Calculated properties

r2SCAN run on Sc4MnRuIn2 [P4/mmm], (101) surface finished: surface energy γ = 1.3 J/m^2